Q: What does DFT (r2SCAN) give for the (11-20) face of rhombohedral SrZn2In (R3m) (6.6 Å thick film)?
A: The γ_surf is 0.73 J m⁻².

Task: estimate the DFT (r2SCAN) result for the (010) surface of BaAu2SnS4 (I222) (3.8 Å film).
Answer: γ_surf 0.20 J m⁻²